Computed values

At the PBE level, Ba<sub>2</sub>ZrTiO<sub>6</sub> (barium zirconium titanium oxide) (space group P4/mmm) (+2% biaxial strain in the (100) plane) shows a volume per atom of 14.5 Å³ per atom. At the PBE level, Al<sub>2</sub>CS (space group R3m) (-1% biaxial strain in the (0001) plane) shows a calculated lowest direct band-gap energy E<sub>dir</sub> of 1.782 eV. At the HSEsol level, LuGa<sub>3</sub>O<sub>6</sub> (lutetium gallium oxide) (space group Cm) shows a calculated E<sub>gap</sub> of 3.82 eV. According to PBE+D3, ordered In<sub>0.25</sub>Ga<sub>0.75</sub>Se (space group Cm) (+2.25% uniaxial strain along [100]) has a calculated E<sub>gap</sub> of 0.81 eV. At the PET-OMat-S (machine-learned potential) level, Sb4Ga3BN8 (space group Pm) shows a volume per atom of 16.5 Å³ per atom. At the LDA level, Cd<sub>3</sub>GaN (cadmium gallium nitride) (space group Pm-3m) shows a calculated E<sub>gap</sub> of 0.00 eV. According to PBEsol, K3CoF6 (space group Fm-3m) has a formation energy from the elements of -2.38 eV/atom. According to LDA, TaVS<sub>5</sub> (tantalum vanadium sulfide) (space group Pm) (at 5 GPa) has an a of 4.500 Å, a b-axis length of 3.738 Å, a c of 7.274 Å, a density of 5.329 g/cc, a mean nearest-neighbour distance of 2.270 Å and a shortest S nearest-neighbour distance of 2.212 Å.